- C$_{12}$H$_{15}$N$_3$O$_4$ (space group P1, triclinic): HSE06 calculated band gap 3.8 eV
- Ni$_3$CoLa$_2$Ge$_4$ (space group P$\bar{4}$m2, tetragonal): r2SCAN elastic modulus c$_{11}$ 204 GPa, elastic modulus c$_{12}$ 50.8 GPa, elastic modulus c$_{13}$ 91.4 GPa, elastic modulus c$_{33}$ 169 GPa, elastic modulus c$_{44}$ 76.9 GPa, elastic modulus c$_{66}$ 44.6 GPa
- Mn5Sn (space group Cmmm): r2SCAN average Bader volume of Mn 14.7 Å3, average Bader volume of Sn 23.4 Å3
- AlNb$_3$Ta$_2$ (space group Cmmm, orthorhombic): r2SCAN ⟨q$_{Bader}$⟩(Ta) -0.10 e, ⟨q$_{Bader}$⟩(Nb) 0.12 e, ⟨q$_{Bader}$⟩(Al) -0.18 e